Li2Ti6O13 (space group C2/m), Ta substituting for Ti (site 2 of 3), 1 in 12 / HSE06 hybrid DFT / ΔE_sub: 1.28 eV
2H-YCuO2 (space group P63/mmc), Pb substituting for Cu, 1 in 8 / mBEEF (remark: doubtful: it includes the strain energy of another functional's geometry) / ΔE_sub: 1.79 eV
Ag₃Pd₂Mg₄ (space group P3̄m1, No. 164) / MACE-MPA-0 (machine-learned potential) / lowest zone-center optical phonon frequency (negative if imaginary): 55.75 1/cm
Mo₂TiHfN₂ (space group Pm, No. 6), neutral hafnium on the titanium site, 24 atoms/cell / r2SCAN meta-GGA / mean density of states in a window of roughly ±0.4 eV centred on E_F: 0.420 states/eV per atom